With rVV10, we obtain for α-SnO a lattice constant a of 3.890 angstrom, a D_calc of 5.976 g/cm^3 and an average nearest-neighbor distance of 2.267 angstrom. Experiment gives SnO (P4/nmm) a = 3.8, c = 4.82 Å (B10 or B11 type) and a density of 6.446 g/cm³ (tetragonal, 273 K).